DFT results

## CsSnGaCl6 [P312]
PBEsol results
electron effective mass: 1.37 mₑ

## Ge2S3Se [Pm]
r2SCAN+rVV10 results
remark: without LO-TO splitting
highest-frequency Γ mode without LO–TO splitting: 380 1/cm

## RbScTe2 [P63/mmc, hexagonal], +0.8% biaxial strain in the (0001) plane
LDA results
strain energy per atom: 0.586 meV/atom
direction-averaged in-plane stress σip (positive for tension): 0.523 GPa

## Pb3Sn3S4Se2 [P3m1, trigonal], +2% uniaxial strain along [0001], other dimensions held
LAK results
remark: doubtful: it relaxed to a cell whose proportions differ from the given one's by over 8%
computed minimum vertical band gap: 1.097 eV

## Hg2SSe [P63mc]
AK13 results
computed bandgap energy: 0.16 eV

## HfSnSe2Te2 [P3m1]
r²SCAN results
remark: doubtful: it includes the strain energy of another functional's geometry
ΔEf: -0.75 eV per atom

## AuBiOTe [Cmme, orthorhombic]
PET-MAD-S 1.6 (machine-learned potential) results
remark: without LO-TO splitting
highest-frequency Γ mode without LO–TO splitting: 375 1/cm

## CaCoS2O8 [C2/m, monoclinic]
MGGAC results
highest spin moment of any atom: 2.793 μ_B

## Zr4PdAg [Cmmm, orthorhombic]
PBEsol+DMFT results
computed bandgap energy: 0.00 eV

## ZrNbGa2Sb2 [P4mm]
rev-vdW-DF2 results
computed bandgap energy: 0.00 eV

## Y2CBr2 [R-3m, rhombohedral], +1.2% shear strain between [11-20] and [0001]
r2SCAN+rVV10 results
computed bandgap energy: 1.14 eV

## RuPt [P4/mmm, tetragonal]
PBEsol results
calculated density: 17.41 g/cc
mean nearest-neighbour distance: 2.700 Å
mean interatomic distance between platinum and its 12 nearest neighbouring atoms: 2.713 Å
mean interatomic distance between ruthenium and its 12 nearest neighbouring atoms: 2.713 Å